First-principles data

r²SCAN+rVV10 run on 4-atom magnesium cluster supported on bare β-Si3N4(0001), energetically best arrangement flat on the substrate (remark: the surface is metastable, as it has a lower form) finished: shortest Mg-Mg distance within the cluster = 3.46 Å, shortest distance to a surface N atom = 2.08 Å, net Bader charge on the cluster = 6.67 e, net Hirshfeld spin moment on the cluster = 0.0 μB, adhesion energy against the free cluster frozen in this shape (positive if bound) = 13.25 eV